- GaCuSiP₂S [P3₁]: DFT-HSE06 complexity factor of the electrons in HSE06 6.2, electron mass in HSE06, in the lightest direction 0.35 mₑ, electron mass in HSE06, in the heaviest direction 0.43 mₑ, least vertical distance from the electrons' band to the next, near its edge, in HSE06 0.12 eV, assured complexity factor of the electrons in HSE06 1.8, assured density-of-states mass of the electrons in HSE06 0.56 mₑ
- WRbN₂ [Fd3̄m]: DFT-r2SCAN net magnetic moment 0.00 μB per atom
- InZn₁₆Y₂ [R3m]: DFT-r2SCAN formation energy -0.27 eV per atom
- ScOF (scandium oxyfluoride) [Pca2₁], temperature: 300: DFT-r2SCAN lattice thermal conductivity along c at 300 K by the Boltzmann equation in r2SCAN 5.36 W/(m K)